Computed values

Σ27 (115)[1-10] symmetric tilt grain boundary in L12 Al3Sc by PBEsol (remark: not checked against measurements) -> grain boundary energy per unit area 0.914 J/m2
(101) surface of α-cristobalite SiO2 with a single-silanol density of 4.9 nm⁻², etch step (*O)2SiF2 + FNO(g) → (*O)SiF3 + *ONO (FNO breaking the Si-O back bond; once the site has reacted with 1 HF), 1.63 nm² cell by rev-vdW-DF2//r²SCAN+rVV10 (remark: r2SCAN+rVV10 missed its lab check on barriers; a lower path may exist) -> E(TS) − E(adsorbed reactants) 0.66 eV, relative TS energy (separated reactants = 0) 0.18 eV, back-reaction barrier 0.33 eV
monoclinic hafnium oxide, Ru at an interstitial site (Ru_i), net spin 0 μB at charge 0 and 1 μB at charge -1, in a metastable form at charge 0 by HISS (remark: a lower electronic state was found; one charge is never the lowest (negative U); such values missed their lab check) -> reorganization energy in charge state 0, from the optimized geometry of charge state -1 1.67 eV, S_HR in charge state 0, from the geometry of charge state -1 45, effective mode energy in charge state 0, one-dimensional 0/-1 configuration coordinate 33 meV, reorganization energy in charge state -1, from the optimized geometry of charge state 0 1.61 eV, S_HR in charge state -1, from the geometry of charge state 0 56, effective mode energy in charge state -1, one-dimensional 0/-1 configuration coordinate 25 meV
t-Hf0.5Zr0.5O2:Yb (P42/nmc) with 12.5% Yb on the cation sublattice and 3.12% charge-compensating V_O on the O sublattice, stress-free, one quasi-random Hf14Zr14Yb4O62 cell by HSE06 (remark: the same calculation in r2SCAN+rVV10 missed its lab check; the tetragonal cell is distorted, and is tetragonal only on average) -> direction-averaged clamped-strain static permittivity 31.8, lowest eigenvalue of the clamped static dielectric tensor 23.9, intermediate principal low-frequency dielectric constant at constant strain, ionic plus electronic 35.1, highest principal static k value at fixed strain 36.4
rutile tin dioxide (P42/mnm, #136), In-on-Sn substitution (InSn) by HSE06 (remark: a lower state may be missing; the host's gap may be too narrow; not checked against measurements) -> trap level E_t − E_v (0/−) 0.52 eV, trap depth E_c − E_t (0/−) 2.34 eV
monoclinic ZrO2 (P21/c), C on O's site next to N on O's site, in its lowest form at each charge by r2SCAN (remark: not checked against measurements) -> trap level E_t − E_v (3+/2+) 2.20 eV, pressure coefficient of the energy separation from the VBM up to the (+3/+2) level -9 meV/GPa, pressure dependence of the (+3/+2) level depth below E_C, d(E_C − E_T)/dP 10 meV/GPa
unpassivated W(110) surface, reaction MoCl4* → MoCl3* + Cl* (further dissociation; following MoCl5 → MoCl4* + Cl*; the grafted Mo is bonded to four W of the surface), 1.13 nm² cell by RPBE//r²SCAN+rVV10 (remark: not checked against measurements; a structure isn't fully relaxed) -> reverse barrier height E_b,rev -0.01 eV
the reaction SiClF3* → SiClF2* + F* on Si-terminated C49-TiSi2(021) (axes a < c < b) by r²SCAN+rVV10//rev-vdW-DF2 (remark: the same calculation in rev-vdW-DF2 missed its lab check; DFT didn't follow the whole path) -> E_a from the adsorbed reactant 0.58 eV, energy of the activated complex relative to the reactant in the gas phase 0.31 eV
bare Cu(111) slab, reaction HfCp(NMe2)3 → C11H22HfN3* + H* (by C-H scission; HfCp(NMe2)3 = (cyclopentadienyl)tris(dimethylamido)hafnium) at a full inhibitor layer of iodoethane (bound by EtI → C2H5* + I*; 2.7 per nm²), 1.48 nm² cell by rev-vdW-DF2//r²SCAN+rVV10 (remark: not checked against measurements; an unconfirmed saddle; the inhibitors move aside, over an unknown barrier) -> E_TS − E(separated reactants) 0.21 eV, E_TS − E_IS, with the adsorbed state as initial state (IS) 0.90 eV, change in transition-state energy on inhibition, inhibited minus uninhibited, most favourable site on each surface 0.55 eV
a-InGaZnO (In:Ga:Zn = 4:1:1), O atom (bonded to 3 In and 1 Ga at 1.93 to 2.20 Å), defect-free, quenched sample 3 by LAK on r²SCAN geometries (remark: such values missed their lab check; a learned potential made the glass) -> ¹⁷O quadrupole coupling C_Q (eQV_zz/h) 2.95 MHz
zinc selenide (ZnSe), H-on-Se substitution (HSe) by DD-RSH-CAM -> distance between H and its nearest neighbor Zn in the +1 charge state 1.81 Å, distance of the H atom from the lattice site, charge +1 0.75 Å, distance between H and its nearest neighbor Zn in the -1 charge state 1.72 Å, distance of the H atom from the lattice site, charge -1 1.31 Å
intermediate in the aqueous oxidation of the Ge-H bond of Ge(OH)3-H by peracetic acid, 3 further explicit waters, etchant at 1 mol/L, multistep oxidation; at this point: adduct by B3LYP-D4/C-PCM -> Ge–H(leaving group) distance 1.533 Å
(100) face of silicon in the 2×1 reconstruction, with each dimer passivated by one NH2 and one H and NH2 confined to one side of the row, etch step (*Si)2(*SiH)Si(NH2) + H2O(g) + H2O(g) → (*Si)(*SiH)Si(NH2)(OH) + *SiH + H2O(g) (H2O breaking the Si-Si back bond, with a second H2O as the proton's relay), 1.18 nm² cell by HSE06-D3(BJ)//r²SCAN+rVV10 (remark: its k-points omit Γ, so the gap may be too wide) -> position of the slab's lowest empty electronic level after the step and loss of any gaseous product (vacuum level set to zero) -2.77 eV
the gas-phase reaction PH2(CF3) → PH + CHF3 by transition-state theory on ωB97M-V (remark: not checked against measurements; the program warned about an electronic state; the products need a change of spin) -> log10 of the high-pressure-limit rate constant in s⁻¹ at 200 °C -20.2, log10 of the high-pressure-limit rate constant in s⁻¹ at 300 °C -14.3, log10 of the high-pressure-limit rate constant in s⁻¹ at 400 °C -10.1
tetragonal Ga4Ti2Zr (I4/mmm, #139), r2SCAN structure by LAK -> mean Fermi velocity v_F 4.43 ×10⁵ m/s
gaseous Mo(C6H6), name: (benzene)molybdenum by binary-encounter-Bethe (BEB) theory on Hartree-Fock orbitals with an ωB97M-V threshold (remark: not checked against measurements; Hartree-Fock's electronic state may differ from DFT's) -> total electron ionization cross section at 8 eV 1.77 Å², total electron ionization cross section at 10 eV 3.56 Å², total electron ionization cross section at 12 eV 5.45 Å², total electron ionization cross section at 15 eV 8.21 Å², total electron ionization cross section at 20 eV 12.5 Å², total electron ionization cross section at 30 eV 18.1 Å²
t-PbTiO3(001) (space group P4mm) between TiN(001) electrodes in short circuit, 16 cation planes thick, ending in TiO2 below and PbO above, rock-salt TiN strained to fit the film, abrupt single-domain model, polarized away from the top interface by PBEsol on r²SCAN+rVV10 geometries (remark: not checked against measurements; the electrode is strained by up to 8.1%; sensitive to the k-mesh; carriers spilled into the film in r2SCAN+rVV10, so barriers and fields reflect a pinned band edge, not the interface) -> out-of-plane internal field E_int in the film (positive if parallel to the polarization) -0.8 MV/cm
Cl-for-Cu substitution at the (112)[1-10] symmetric tilt grain boundary in the θ phase CuAl2, one solute atom per 0.83 nm² by PBEsol (remark: not checked against measurements; the fracture surfaces are metastable) -> ΔW_sep per solute atom (Rice-Wang), solute at the most stable site of either fracture surface, negative for embrittlement -3.00 eV
silicon substituting for hafnium near the interface of amorphous HfO2 on amorphous InGaZnO4, 2.5 Å into the amorphous HfO2 from interface 2, at a site bonded to 6 O by HSE06 (remark: one site in one model; a metastable level; the glass itself may hold the carrier; includes a wider rearrangement of the stack; this method missed its lab check; includes rebonding) -> mass-weighted distortion ΔQ (+2/+1) 11.5 amu^½ Å
interstitial H2 in an amorphous In–Ga–Zn oxide with atomic ratio In:Ga:Zn = 5:1:3 by HSE06 (remark: a learned potential made the glass; not checked against measurements) -> standard deviation across sites adjoining voids of the lowest barrier height ΔE‡ for one-step conversion of H2 to M–H plus hydroxyl (net charge 0) 0.17 eV, H2 migration barrier standard deviation (lowest single hop per site, over sites next to voids, defect charge 0) 0.64 eV
the gas-phase oxidative addition Ru(CO)4 + CH4 → RuH(CH3)(CO)4 by ωB97X-D3(BJ) -> entropy of activation at 298 K and 1 bar (singlet pathway, from separated reactants) -135.7 J/(mol K), ZPE contribution to ΔH‡ relative to the separated reactants on the singlet surface -1.6 kJ/mol
clean (010) face of orthorhombic NiSi (Pnma, shortest axis b), C atom (bonded to 3 H and N) of intact adsorbed HNEtMe, coverage 0.89 per nm² by PBEsol ΔSCF on r²SCAN+rVV10 geometries (remark: its lab check passed, but had no case like this; the thin slab distorts; the surface is metastable, as it has a lower form) -> Fermi-referenced C 1s XPS binding energy calibrated to a single measured peak 286.32 eV
orthorhombic RhScSi (Pnma, #62), r2SCAN structure, axes b < a < c by HSE06 -> ρλ along the a axis at constant λ 50.0 ×10⁻¹⁶ Ω m², product of bulk resistivity and electron mean free path for current along b, with constant mean free path 24.3 ×10⁻¹⁶ Ω m², ρ₀λ product along c (constant mean free path approximation) 31.9 ×10⁻¹⁶ Ω m², product of bulk resistivity and electron mean free path ρ_0λ (constant λ, conductivity averaged over directions) 32.4 ×10⁻¹⁶ Ω m²
gas-phase abstraction Ru(dmpd)2 + OH → Ru(CH3C(CH2)CHC(CH2)CH2)(dmpd) + H2O, dmpd: 2,4-dimethylpentadienyl by transition-state theory with Eckart tunneling on ωB97M-V//ωB97X-D3(BJ) (remark: not checked against measurements; overstated, as the saddle lies below the reactants) -> base-10 logarithm of the limiting high-pressure rate constant k_∞ in cm³ molecule⁻¹ s⁻¹ at 100 °C -10.2, base-10 logarithm of the limiting high-pressure rate constant k_∞ in cm³ molecule⁻¹ s⁻¹ at 200 °C -10.7, base-10 logarithm of the limiting high-pressure rate constant k_∞ in cm³ molecule⁻¹ s⁻¹ at 300 °C -11.0, base-10 logarithm of the limiting high-pressure rate constant k_∞ in cm³ molecule⁻¹ s⁻¹ at 400 °C -11.2
SiN* → N* + Si* on Si-terminated tetragonal MoSi2(112) by rev-vdW-DF2 (remark: not checked against measurements; the surface itself rearranges) -> reaction energy for separately adsorbed reactants and products 0.04 eV
AlTa2C MAX phase, (10-11) top surface, current in that plane and perpendicular to [-12-10], single crystal with fully diffuse surfaces by r²SCAN + a Boltzmann size-effect model (remark: not checked against measurements; its bulk resistivity comes from a calculation that missed its lab check) -> resistivity of a 5 nm wide square wire at 295 K 152 μΩ cm, resistivity of a 10 nm wide square wire at 295 K 102 μΩ cm, resistivity of a 20 nm wide square wire at 295 K 75.4 μΩ cm
gaseous NBr2⁺, singlet, cation of: nitrogen dibromide by ωB97M-V//ωB97X-D3(BJ) -> triplet energy relative to the singlet (without ZPE) 0.31 eV
SiH4 adsorbed on Mo(110) with an Si precoverage of 10.7 nm⁻², 1.12 nm² cell by rev-vdW-DF2 -> net Bader charge of the adsorbate -0.03 e, work function change upon adsorption, ΔΦ -0.03 eV, harmonic ν_max of the adsorbate 2173 cm⁻¹
cubic titanium nitride (TiN) (Fm-3m, #225), B step (close-packed, with a triangular microfacet) on the N-ended (111) surface, unreconstructed, one layer high, from the vicinal (332) surface with terraces 13.8 Å wide, lowest-energy edge termination in PBEsol at midway chemical potentials, whose least coordinated atom is N with 3 neighbours, with 0.67 fewer N atoms per period than the crystal and its terraces would have by r²SCAN+rVV10 on rescaled PBEsol geometries (remark: such dipoles came out smaller than the few measured ones) -> step-induced dipole moment μ per edge repeat (μ > 0 lowers the work function) 1.741 D
near-interface Si vacancy in Si3N4/Si(001), 9.3 Å into the Si from interface 2, at a site bonded to 4 Si by r2SCAN (remark: one site in one model; a nearby site is lower; a lower state of another sort isn't counted; the defect moves or rebonds away from this site; the same calculation in HSE06 missed its lab check) -> thermodynamic charge-state transition energy (0/-1) from the top of the silicon valence band 0.48 eV, thermodynamic charge-state transition energy (-1/-2) from the top of the silicon valence band 0.70 eV
gaseous Ru(dmae), name: (2-dimethylaminoethoxo)ruthenium by ωB97M-V without VV10//ωB97X-D3(BJ) (remark: a ground state's spin is unsure) -> permanent dipole moment (PDM) 4.38 D
amorphous Al2O3 film surface with an areal OH density of 7.2/nm², reaction O-H* + SiCl4 → O-SiCl3* + HCl, 1.11 nm² cell, gas at 10 Pa by transition-state theory on ωB97M-V//r²SCAN+rVV10 (remark: r2SCAN+rVV10 missed its lab check on sticking probabilities; a higher saddle may lie on the way; includes a surface proton's move; one patch of a glass that a learned potential made; other bonds change too; the slab has a lower form) -> Arrhenius activation energy at 250 °C, relative to the adsorbed state 0.19 eV, log10(k/s⁻¹) from the adsorbed state at 250 °C 10.7